crystal  system  theory  remark  saturation coverage θ_sat (filled until no sites remain or further molecules gain over 0.7 eV less than the first) [molecules per nm²]
clean Mo(110)  inhibitor layer of 1-hexene (bound by BuCHCH2 → BuCHCH2*), in-plane cell area 1.54 nm²  rev-vdW-DF2//r2SCAN+rVV10  r2SCAN+rVV10 missed its lab check on layers' densities and losses; another form of the layer is likelier  3.3